Calculated properties

α-alumina in R3̄c, rhombohedral, Tc_Al, charge +3, spin 1/2, about C1 symmetry, nucleus: O with 3 Al at 1.92 to 2.10 Å and 1 Tc at 1.97 Å, 1.97 Å from the atom with the most spin; PBEsol on HSE06 geometries; Fermi contact hyperfine coupling a_iso of ¹⁷O -3.09 MHz; electron–nuclear dipolar coupling constant T for ¹⁷O (A∥ = A_iso + 2T) -8.74 MHz; ¹⁷O quadrupolar coupling constant CQ 3.12 MHz; Voronoi spin population of the atom 0.056 electrons
sinoite (disilicon dinitride oxide), (B_Si + P_Si) complex, charge -1, spin 1/2, about C1 symmetry, nucleus: N with 1 P at 1.73 Å and 2 Si at 1.73 to 1.74 Å, 1.73 Å from the atom with the most spin; PBEsol on HSE06 geometries (remark: this charge is never the stable one); a_iso(¹⁴N) 47.8 MHz; dipolar hyperfine coupling T of ¹⁴N (A∥ = A_iso + 2T) 2.59 MHz; quadrupolar coupling constant CQ for nitrogen-14 -2.67 MHz; Voronoi spin population of the atom 0.073 electrons
monoclinic hafnium oxide, (C_O + Sr_Hf) complex, charge -1, spin 1/2, on the O site with 3 Hf at a mean 2.08 Å, about C1 symmetry, nucleus: Hf with 6 O at 2.02 to 2.29 Å and 1 C at 2.25 Å, 2.25 Å from the atom with the most spin; HSE06 (remark: the isotropic part lacks core polarization); ¹⁷⁷Hf Fermi contact hyperfine interaction -23.2 MHz; ¹⁷⁷Hf dipolar HFC A_dip (A∥ = A_iso + 2A_dip) 1.07 MHz
CH3CHCH adsorbed on Al/Cu-terminated η2-CuAl(001) (axes b < c < a); rev-vdW-DF2; shortest C–Al bond length between adsorbate and surface 2.04 angstrom; intra-adsorbate C–H bond length 1.10 angstrom; maximum C–C bond distance in the adsorbate 1.51 angstrom
H-terminated Ge(100)-(2×1), one H per dimer atom, etch step I(g) → I (on its neighbour Ge), with the surface's Ge-Ge (the named bond) parted, and Ge-H formed (the first reaction of I• near the Ge-Ge dimer bond of (*Ge)2(*GeH)GeI), surface area of 1.28 nm² per cell; rev-vdW-DF2//r2SCAN+rVV10 (remark: r2SCAN+rVV10 missed its lab check on barriers; a barrierless path may exist; another bond may react more easily; its electronic state is in doubt; semilocal DFT tends to lower or remove radicals' barriers); transition-state energy relative to the final state, ETS − EFS 0.39 eV
romarchite (tin monoxide), (F_O + Na_Sn) complex, net charge 0 e; r2SCAN (remark: such values missed their lab check, which had only other elements); initial-state Sn 3d core-level binding-energy shift relative to the perfect crystal, averaged over 2 atoms 2.8 Å from the defect center 0.08 eV; Sn 3d EB(defective) − EB(pristine) in the initial-state picture for an atom 3.1 Å from the defect centre 0.17 eV; initial-state Sn 3d core-level binding-energy shift relative to the perfect crystal, averaged over 2 atoms 3.8 Å from the defect center -0.20 eV; Sn 3d EB(defective) − EB(pristine) in the initial-state picture for an atom 4.0 Å from the defect centre -0.13 eV; initial-state ΔEB(Sn 3d), defective minus perfect crystal, for a single atom 4.7 Å from the defect centre (lower signed value of 2 site types there) -0.21 eV; average initial-state Sn 3d core-level shift (CLS, binding-energy scale) from pristine bulk for 2 atoms in the shell 4.7 Å from the defect center, higher in value of the shell's 2 environments 0.06 eV
lanthanum disilicide (LaSi₂) in I4₁/amd, tetragonal, anti-site disordering, LRO parameter 0.74, ordered = 1, random = 0, no phonons, orientation-averaged; r2SCAN + Kubo-Greenwood on PBEsol geometries (remark: not checked against measurements; from only two cells; the lattice partly rebuilt itself on relaxing; a cell changed shape, which a film might not allow; not fully relaxed); ρ_res 134 μΩ-cm
amorphous InGaZnO_x (In/Ga/Zn molar ratio 3/2/1), O atom (bonded to 3 In and 1 Ga; 2.95 Å from the defect) at interstitial H (charge -1; as H on metal; nearest metals In at 1.8 Å, Ga at 2.5 Å, Zn at 2.7 Å, In at 3.0 Å and Ga at 3.1 Å); r2SCAN (remark: not checked against measurements; a learned potential made the glass; usually not the lowest form at this charge; without the cell's charged background, about 0.2 eV higher per unit of positive charge; with the core hole its sign may differ); initial-state oxygen 1s core-electron binding energy minus its mean value in the film without defects 0.29 eV; initial-state O 1s core-level binding energy shift relative to the same atom in the defect-free structure -0.20 eV
amorphous phase of SnO₂, reaction Sn-O + HBr → Sn-Br + H-O of one molecule with one Sn-O bond, one scissile bond of 2.23 Å selected for a low-lying transition state, with 6 O around the target Sn and 3 Sn around the leaving O, whose other bonds are at 99° and 147° to it; r2SCAN+rVV10 (remark: this method missed its lab check on reaction energies; a learned potential made the glass; other bonds change too; the search is unsure in glasses with a metal; the molecule splits at another bond first; the energy may include a settling of the glass); reaction energy ΔE referenced to the isolated molecule and the bare glass, negative if favorable 0.56 eV
a-Si₃N₄ with 4.3 NH₂/nm² and 4.3 NH/nm², etch step (*N)2SiF2 + HCl(g) → (*N)SiClF2 + *NH (HCl breaking the Si-N back bond; once the site has reacted with 1 HF), attack on the 1.71 Å bond of the Si with pre-reaction bonds to F (1.59, 1.60 Å) and N (1.71, 1.73 Å), in a cell of 1.16 nm²; rev-vdW-DF2//r2SCAN+rVV10 (remark: not checked against measurements; one patch of a glass that a learned potential made; one site of one small amorphous model; the surface is metastable, as it has a lower form); reaction energy from separated reactants to product at the most favorable site found -0.86 eV
amorphous InGaZnO_x (In/Ga/Zn molar ratio 4/1/1), O atom (bonded to 2 In, 1 Ga and 1 Zn; 3.03 Å from the defect) at an O vacancy holding two H (charge +2; as one H on metal and a hydroxyl; the missing O was bonded to 4 In; nearest metals In at 2.1 Å, In at 2.3 Å, In at 2.5 Å, In at 2.6 Å and Ga at 3.3 Å); r2SCAN (remark: such values missed their lab check; a learned potential made the glass; the sign means little, as η is near 1); NQCC C_Q for ¹⁷O -3.46 MHz; ηQ 0.94
wurtzite AlN in P63mc, Cl on N's site, net spin 0 μB at charge +2 and 1 μB at charge +1; HSE06 (remark: from an extrapolated curve; such barriers missed their lab check, and real ones can be far lower); height of the crossing point above the initial-state minimum in the configuration coordinate diagram, electron capture at q = +2 0.01 eV; Eb (Marcus), electron capture, q = +2 0.02 eV; Marcus hole-capture barrier, q = +1 2.42 eV